Calculated properties

crystal & case & functional & remark & enthalpy at 298 K relative to the separated reactants [kJ/mol] \\
\hline
an intermediate of the gas-phase ligand exchange Ni(Me-amd)2 + SiH2Cl2 → Ni(Me-amd)Cl + SiH2ClN(C(CH3)(NCH3))(CH3) & singlet, with both the old and the new bonds; Me-amd: N,N'-dimethylacetamidinate & ωB97M-V//ωB97X-D3(BJ) & not checked against measurements; spin-contaminated & -57.6 \\